First-principles data

1. Bi₂O₂Se [C2/c], point defect V_Se: hybrid DFT (HSE06) (remark: further charges may be stable; From another starting structure this defect rearranged the whole cell, so a lower form exists, its energies are upper limits, and its levels may be wrong) ε(2+/+) − Ev 1.61 eV, Ec − ε(2+/+) 0.00 eV, ε(+/0) − Ev 1.61 eV, donor ionization energy (+/0) 0.00 eV
2. MgB₁₂C₂ [Imma], point defect N_C: r2SCAN with HSE06 band edges unpaired electron count at charge +1 0.00, unpaired electron count at charge 0 1, unpaired electron count at charge -1 0.00